First-principles data

Q: What does HSE give for hydrogen at an interstitial site (H_i) in theta-Al2O3 in C2/m, no. 12 (charge 0, spin 1/2, about Cs symmetry, nucleus: Al with 6 O at 1.85 to 2.01 Å, 4.01 Å from the atom with the most spin, mean of 2 alike) (remark: this charge is never the stable one; the isotropic part lacks core polarization)?
A: The a_iso(²⁷Al) is 16.6 MHz and the ²⁷Al dipolar hyperfine coupling b (A∥ = a_iso + 2b) is 1.30 MHz.